r2SCAN-L predicts that the neutral selenium vacancy in a sheet of MgCaP$_2$Se$_6$ (30-atom supercell) (remark: doubtful) has an E$_{vac}$ − E$_{VBM}$ of 6.29 eV.

BLYP gives the (11$\bar{2}$0) facet of FeSrO$_6$I (No. 149) (7.8 Å thick film) (remark: not the ground state) an E$_{vac}$ − E$_{VBM}$ of 5.42 eV.

HSE06 gives the (010) facet of silver cadmium indium selenide AgCdInSe$_3$ (No. 8) (8.5 Å thick film) an E$_{vac}$ − E$_{VBM}$ of 6.12 eV.

r²SCAN gives the (100) facet of potassium gadolinium telluride KGdTe$_4$ (No. 125) (10.1 Å thick film) an E$_{vac}$ − E$_{VBM}$ of 4.98 eV.

r²SCAN gives the (100) facet of calcium palladium hydride Ca$_2$PdH$_4$ (No. 139) (3.5 Å thick film) an E$_{vac}$ − E$_{VBM}$ of 4.41 eV.

GAM predicts that the (11$\bar{2}$0) facet of Ni$_2$La$_2$AsP (No. 187) (4.1 Å thick film) has an E$_{vac}$ − E$_{VBM}$ of 3.22 eV.

TM predicts that a slab cut parallel to the (110) plane of In$_2$PSb (t ≈ 9 Å, outermost P atoms replaced with As) has an E$_{vac}$ − E$_{VBM}$ of 4.81 eV.

LDA predicts that the (100) facet of Sn$_4$GeTe$_5$ (No. 79) (9.8 Å thick film) has an E$_{vac}$ − E$_{VBM}$ of 4.79 eV.

LDA gives an atomically thin sheet of hafnium tin sulfide HfSn$_2$S$_6$ (No. 162) (3 layers thick) an E$_{vac}$ − E$_{VBM}$ of 6.94 eV.

rev-vdW-DF2 predicts that the (11$\bar{2}$0) facet of lithium gold hydride LiAuH$_2$ (No. 166) (4.7 Å thick film) has an E$_{vac}$ − E$_{VBM}$ of 5.34 eV.

HSE06 predicts that the (110) facet of magnesium niobium oxide Mg$_2$Nb$_2$O$_7$ (No. 12) (10.4 Å thick film) has an E$_{vac}$ − E$_{VBM}$ of 8.26 eV.

r2SCAN+D4 predicts that the (11$\bar{2}$0) facet of Ba$_4$SSe$_3$ (No. 166) (6.9 Å thick film) has an E$_{vac}$ − E$_{VBM}$ of 3.64 eV.

HSE06 predicts that the (11$\bar{2}$0) facet of Al$_3$InPAs$_3$ (No. 156) (4.0 Å thick film) has an E$_{vac}$ − E$_{VBM}$ of 6.14 eV.

PBEsol gives the (010) surface of LiSeAsS (Cm) (13.2 Å film) an E$_{vac}$ − E$_{VBM}$ of 5.19 eV.

HSE12+SOC predicts that the (11$\bar{2}$0) facet of Ba$_2$PI (No. 166) (7.0 Å thick film) has an E$_{vac}$ − E$_{VBM}$ of 3.32 eV.

HSE06 gives the (010) surface of InSeO3F (P-1) (12.4 Å film) an E$_{vac}$ − E$_{VBM}$ of 7.88 eV.

mBEEF gives an atomically thin sheet of HgTeCl (No. 2) (1-layer-thick film) an E$_{vac}$ − E$_{VBM}$ of 5.79 eV.

HSEsol gives the (11$\bar{2}$0) facet of AlIn$_2$NAs$_2$ (No. 156) (3.9 Å thick film) an E$_{vac}$ − E$_{VBM}$ of 5.98 eV.

WC predicts that the (11$\bar{2}$0) facet of Ga$_2$NAs (No. 160) (5.4 Å thick film) has an E$_{vac}$ − E$_{VBM}$ of 4.89 eV.

PBEsol gives the (100) facet of RuCs$_2$O$_2$Cl$_4$ (No. 139) (3.6 Å thick film) an E$_{vac}$ − E$_{VBM}$ of 6.17 eV.

r2SCAN+D3(BJ) gives the (110) facet of zinc carbodiimide (ZnCN$_2$) (No. 122) (12.4 Å thick film) an E$_{vac}$ − E$_{VBM}$ of 6.29 eV.

HSEsol predicts that the (100) surface of Cs2AuH5 (I4mm) (9.3 Å film) has an E$_{vac}$ − E$_{VBM}$ of 3.60 eV.

PBEsol predicts that an atomically thin sheet of In$_4$Te$_3$S (remark: doubtful) has an E$_{vac}$ − E$_{VBM}$ of 5.49 eV.

optPBE-vdW gives a sheet of WMo4Se10 (Cm) (1 layer) an E$_{vac}$ − E$_{VBM}$ of 5.52 eV.